DFT results

Within r²SCAN, the Te_Se defect (next to 2 Sc and 4 Y) in tetragonal Sc1 Se2 Y1 (No. 123) (1 out of 16) is found to have a density of states N(E) averaged over approximately E_F ± 0.4 eV of 0.605 states/eV per atom.